Simulation summary

At the r2SCAN level, YRu₂Ga₂B (P4/mmm, #123) shows a resistivity times mean free path along worst axis of 26.2 ×10⁻¹⁶ Ω m².

At the r2SCAN level, Sr5Ge4 (Pnma) shows a nearest neighbours (Ge–Ge) of 2.50 Å and a nearest neighbours (Sr–Ge) of 3.17 Å.

According to r2SCAN, Mo₄Mn₂Zn₃C₃ (C2/c, #15) has a magnetic moment of 0.44 μB/atom.

According to r2SCAN, RbKRhF₆ (P3m1, #156) has an electron effective mass of 20.00 m_e.